Crystal & Symmetry & System & Theory & Change in the relaxation volume on pairing [Å³] & Largest displacement of a host atom [Å] & Bader charge of B [e] & Shortest B-Ru distance [Å] & Bader charge of O [e] & Shortest O-Ru distance [Å] \\
\hline
hexagonal Ru & P63/mmc & B-O interstitial pair, supercell of 96 sites, pair distance 3.16 Å, 1 shared host neighbour, B with 6 and O with 4 neighbouring Ru & r²SCAN & 0.4 & 0.35 & 0.01 & 1.96 & -0.96 & 1.87 \\